DFT results

When Os on Al's site in wurtzite AlN (P63mc) (charge -1, spin 1, about C3v symmetry, nucleus: Al with 4 N at 1.87 to 1.93 Å, 3.27 Å from the atom with the most spin, mean of 3 alike) is calculated with PBEsol on HSE06 geometries (remark: the isotropic part lacks core polarization), the isotropic ²⁷Al hyperfine coupling a is 6.07 MHz and the axial ²⁷Al hyperfine coupling b (A∥ = a + 2b) is 0.45 MHz.